Simulation summary

RbK₂OsO₄ (I-4m2); WC; net magnetic moment μ: 0.12 μ_B/atom
Mo2Co3Pt4 (C2/m); PBEsol; net magnetic moment μ: 0.32 μ_B/atom
CoPt₃ (100) surface (I4/mmm), slab thickness = 7.6 Å; BEEF-vdW; net magnetic moment μ: 0.74 μ_B/atom
FePt4 (I4/m); PBEsol; net magnetic moment μ: 0.76 μ_B/atom
K₂MnI₅ (100) surface (I4mm), slab thickness = 4.2 Å; TM; net magnetic moment μ: 0.50 μ_B/atom
Zr₄Nb₂Fe₃Zn₃ (C2/m); mTASK; net magnetic moment μ: 0.12 μ_B/atom
GdPt₂In (10-10) surface (P6₃/mmc), slab thickness = 3.9 Å; HSE06; net magnetic moment μ: 1.83 μ_B/atom
Li₂TlMnBr₆ (100) surface (P-1), slab thickness = 15.6 Å; LDA; net magnetic moment μ: 0.40 μ_B/atom